Simulation summary

## Zr-Zn-Ga compound Zr2Zn3Ga3 [Pmmm]
DFT-r2SCAN results
unscreened Drude plasma energy: 5.38 eV
lowest of the three principal unscreened plasma energies: 5.25 eV
first (lowest) plasmon energy: 15.04 eV
total solar absorptance of an opaque surface: 47 %
luminous transmittance T_lum for a 10 nm thin film: 18 %
width of the energy range where the principal components of Re ε differ in sign: 0.00 eV

## C14H12N2O3 [P-1]
r2SCAN with spin–orbit coupling results
band gap Eg including spin-orbit coupling (r2SCAN): 2.98 eV